Simulation summary

CsRa2Cr2F11 (I4/mmm); r2SCAN+U; electron mass m* in the basal (ab) plane: 9.9 m0; electron mass parallel to the c-axis: 3.4 m0
tetragonal RbCdBrCl<sub>2</sub> (P4/mmm); r2SCAN+rVV10; electron mass m* in the basal (ab) plane: 0.27 m0; electron mass parallel to the c-axis: 0.23 m0
KTlBeF6 (P21/m); DFT (r2SCAN); electron effective mass along b: 0.62 m0; m<sub>e</sub>* at 7° from the ab-plane normal: 1.1 m0; effective electron mass at 7° to the a direction: 1.2 m0
orthorhombic LiPuHfS<sub>4</sub> (Imma); DFT (r2SCAN); m<sub>e</sub>* along a: 0.32 m0; electron mass parallel to the c-axis: 0.43 m0; electron effective mass along b: 0.67 m0